ordered Cs₁.₅K₀.₅ThS₃ (space group C2/m) | r²SCAN+rVV10 shifted to the HSE06 gap | refractive index at 589 nm (along c) 2.12 | refractive index at 589 nm (along b) 2.22 | refractive index at 589 nm (perpendicular to the bc plane) 2.23
Zn2PdCl8 (space group C2/m) | r²SCAN+rVV10 | distance to the next valence band 0.00 eV
TiSbSe₄ (space group C2/m) | r²SCAN+rVV10 | permittivity at 633 nm (ε1) 7.8 | permittivity at 633 nm (ε2) 7.5
SrScNi₁₀ (space group Pmmm) | DFT (r2SCAN) | states at the Fermi level 0.78 per eV per atom